First-principles data

1. orthorhombic SrLa5Ag6 (space group Cmmm, #65): r2SCAN real part of the dielectric function at 633 nm -1.7, imaginary part of the dielectric function at 633 nm 11
2. tetragonal Sc5CBi2Sb (space group P4/mmm, #123): r2SCAN total DOS at the Fermi energy calculated with SOC 0.67 per eV per atom
3. monoclinic FeP2O7 (space group P2_1, #4): r2SCAN+U mean Fe Bader volume 7.4 Å³, mean P Bader volume 2.8 Å³, mean O Bader volume 16.4 Å³
4. monoclinic Ca2Mg3Pt2 (space group C2/m, #12): r2SCAN reflectance (λ = 450 nm) 47 %, reflectance (λ = 550 nm) 69 %, reflectance (λ = 633 nm) 73 %, reflectance (λ = 650 nm) 73 %
5. CaCuP2O7 (space group P21/c): r2SCAN shifted to the HSE06 gap refractive index at 589 nm for light polarized almost perpendicular to the bc plane 1.64, refractive index along the b axis at 589 nm 1.68, n (λ = 589 nm, E at 8° to c) 1.69
6. monoclinic NaAsBr4 (space group C2/c, #15): r2SCAN+rVV10 mh* (DOS) 2.1 m₀, effective DOS Nv (T = 300 K) 7.9e+19 per cm³, energy separation ΔE to the next valence band 0.08 eV
7. monoclinic Y6P2NS3 (space group C2/m, #12): r2SCAN position of the reflectivity dip 570 nm, reflectance R(λ_dip) 8 %
8. Y3Pt2In3 (space group P-62m): r2SCAN K0 88 GPa
9. orthorhombic FeCo2B (space group Pnma, #62): r2SCAN total magnetic moment per atom 1.39 μ_B/atom
10. rhombohedral K3Cu3P2 (space group R-3m, #166): r2SCAN conduction-band effective mass parallel to the ab plane 0.38 m₀, effective mass of electrons along the crystallographic c axis 0.71 m₀
11. Ba8Bi5Br (space group I-4): r2SCAN+rVV10 electron occupation of the 5p subshell per barium atom 6.0, centre of gravity of the occupied Ba 5p states with respect to the top of the valence band -13.74 eV, electron occupation of the 6s subshell per bismuth atom 1.8, centre of gravity of the occupied Bi 6s states with respect to the top of the valence band -9.47 eV, electron occupation of the 6p subshell per bismuth atom 5.0, centre of gravity of the occupied Bi 6p states with respect to the top of the valence band -0.99 eV
12. rhombohedral In2Nb6VCl18 (space group R-3, #148): r2SCAN+U magnitude of CQ(Nb) 55.3 MHz, position of the highest-frequency peak in the niobium NQR spectrum 9.22 MHz, EFG Vzz (V) -0.143 ×10²¹ V/m², EFG asymmetry parameter η at the V site 0.00, magnitude of CQ(V) 0.180 MHz, position of the highest-frequency peak in the vanadium NQR spectrum 0.039 MHz